First-principles data

gaseous SbCl2(OSiMe3) (name: dichloro(trimethylsiloxo)antimony) was studied in binary-encounter-Bethe (BEB) theory on G0W0 levels//ωB97X-D3(BJ) (remark: not checked against measurements), where its k_iz (Maxwellian, T_e = 2 eV) equals 5e-16 m³/s, its k_iz (Maxwellian, T_e = 3 eV) equals 4.7e-15 m³/s, its k_iz (Maxwellian, T_e = 5 eV) equals 3.4e-14 m³/s and its k_iz (Maxwellian, T_e = 10 eV) equals 1.8e-13 m³/s.
the aqueous-phase reaction of H2O2 with the titanium silicate model cluster Ti(OSiH3)2(OH)–OSiH3 that breaks the Ti–O bond but preserves the O–O bond (with 3 extra explicit water molecules and 1 M etchant, route where the new group first attaches to the metal) was studied in PBE0-D3(BJ)/SMD//B3LYP-D4 (remark: this method missed its lab check; includes the metal's uptake of water; the metal may hold too few waters; forms with a further bridge, which can be much lower, were left out), where its Gibbs free energy of the third intermediate (bond intact, new non-water ligand on the metal) relative to the separated reactants at 25 °C equals 3.6 kJ mol⁻¹, its ΔG(INT4) vs. separated reactants, bond intact and a new non-water ligand on the metal, 25 °C equals 6.9 kJ mol⁻¹, its Gibbs energy of the fifth intermediate relative to the separated reactants (with the bond whole and a new group other than water on the metal, 25 °C) equals 1.6 kJ/mol, its ΔG(TS5, Ti-O breaking) at 25 °C relative to separated reactants equals 20.8 kJ mol⁻¹ and its ΔG of the product complex vs. separated reactants (25 °C) equals 16.1 kJ mol⁻¹.